Computed values

DFT-HSE06 gives a Pt-for-Zn substitution in ZnO (charge +1, spin 1/2, about Cs symmetry, nucleus: Zn with 4 O at 1.96 to 1.97 Å, 3.51 Å from the atom with the most spin, mean of 2 alike) (remark: the isotropic part lacks core polarization) a ⁶⁷Zn A-tensor principal value closest to zero of -0.01 MHz, a ⁶⁷Zn HFC tensor eigenvalue of intermediate magnitude of -1.55 MHz and a zinc-67 hyperfine interaction along the principal axis of strongest coupling of -2.54 MHz.